Simulation summary

formula, symmetry, system, expt., method, remark, result
Lu2Mg3O6, "Fddd, orthorhombic", -, -, r2SCAN, -, net spin moment 0.00 μB per atom
LiGe10MoTe8Se4(10-11) surface, "P3m1, trigonal", -, -, r2SCAN+rVV10, perhaps lowered by a distortion, surface energy σ 0.44 J/m^2
Ra6AgS5(01-14) surface, "P-3m1, trigonal", -, -, r2SCAN+rVV10, -, vacuum work function 1.95 eV
Mo2C (dimolybdenum carbide), "Pnnm, orthorhombic", (011) slab, Mo2C (phase not stated): work function = 4.74 eV, r2SCAN, -, vacuum work function 4.17 eV
SrPbSe2, "Fd-3m, cubic", -, -, HSEsol, -, net spin moment 0.00 μB per atom
Zr3O3N2(1-10) surface, "P-1, triclinic", -, -, r2SCAN, -, E_vac − E_VBM 5.56 eV
Bi2(SeO4)3, "R-3, rhombohedral", -, -, r2SCAN, -, formation energy per atom -0.88 eV/atom
Ca3La2Cu6, "R-3m, rhombohedral", -, -, r2SCAN+rVV10, -, atomic volume 24.9 Å³ per atom
Ca4Hf3Ta2N10, "C2/m, monoclinic", -, -, r2SCAN, -, calculated density 7.96 g/cm^3; ΔE vs. competing phases 32 meV per atom; E_coh 6.43 eV/atom
LiMgCdGaO4, "Pc, monoclinic", -, -, G0W0 with the Bethe-Salpeter equation (from r2SCAN), -, calculated optical bandgap at the G0W0/BSE level 4.21 eV; lowest G₀W₀-BSE excitation energy at Q = 0 4.24 eV; calculated exciton binding energy included in the optical gap 0.37 eV
Zn27Se26, Imm2, no spin, -, r2SCAN, -, formation energy per atom -0.79 eV/atom
Mg2FeRu3Os2Si8, "P-1, triclinic", -, -, r2SCAN+rVV10, -, atomic volume 13.7 Å³ per atom
Pr2PdO4, "I4/mmm, tetragonal", -, -, r2SCAN, -, calculated density 7.38 g/cm^3; ΔE vs. competing phases 49 meV per atom
ReN2 (rhenium dinitride), "P2_1/c, monoclinic", -, -, r2SCAN, -, net spin moment 0.00 μB per atom
RhPtSb2(10-10) surface, "P-6m2, hexagonal", -, -, "PET-MAD, on structures that it relaxed and DFT didn't", "on the second side of (10−10), next to Rh", "H2 dissociation barrier starting from the gas-phase molecule, with energies and relaxed structures from a machine-learned interatomic potential 0.11 eV; transition-state energy E_TS for dissociative adsorption of H2 (ML force field for both relaxation and energies) 0.11 eV; MLIP energy of adjacent coadsorbed H2 fragments (MLIP-relaxed structures) 0.06 eV"
Zr2RhB6, "Pbam, orthorhombic", -, -, r2SCAN, -, calculated band gap 0.00 eV
BaSrSF2, "P3m1, trigonal", -, -, "r2SCAN+U, at the excited state's structure", -, depth of the Ce³⁺ 5d level below the conduction band minimum 0.84 eV
Rb2BeO2, "P2_1/c, monoclinic", -, -, r2SCAN, -, K_0 40 GPa
IrN4F2, "I4_1/a, tetragonal", -, -, r2SCAN+rVV10, -, formation energy per atom -0.64 eV/atom
perovskite YGaO3, "Pnma, orthorhombic", -, -, r2SCANh, -, atomic volume 10.9 Å³ per atom
CsTi2ZnBi5, Cmmm, -, -, r2SCAN+rVV10, -, atomic volume 30.4 Å³ per atom
Rb8WMo8Sb6TeO48, "C2, monoclinic", -, -, r2SCAN, -, calculated density 4.85 g/cm^3; ΔE vs. competing phases 20 meV per atom
YGaS2, "R-3m, rhombohedral", -, -, DD-r2SCANH with spin-orbit coupling, -, E_g^dir − E_g (DD-r2SCANH) 1.11 eV
NiAs2O4, "P4_2/mbc, tetragonal", -, -, r2SCAN+U, -, calculated density 4.70 g/cm^3; ΔE vs. competing phases -39 meV per atom
LaGdUO6, "P2_1/m, monoclinic", -, -, r2SCAN, -, K_0 164 GPa
Cr2RhPt2, "I4/mmm, tetragonal", -, -, r2SCAN, -, formation energy per atom -0.32 eV/atom
Sc4ZrNb3Al6(11-23) surface, "P6mm, hexagonal", -, -, r2SCAN, -, surface energy σ 1.91 J/m^2
Mn3Pt, P-4m2, -, -, r2SCAN, -, formation energy per atom -0.47 eV/atom
TiRuCl6, "Fdd2, orthorhombic", -, -, r2SCAN+U, -, net spin moment 0.00 μB per atom
CdCl2-type nickel dioxide, -, -, -, r2SCAN+U+rVV10, -, K_0 86 GPa
AgAlGeS4, I-4, -, -, HSE06, -, net spin moment 0.00 μB per atom
K7Hg4TlTe4, "P-43m, cubic", -, -, r2SCAN+rVV10, -, atomic volume 34.0 Å³ per atom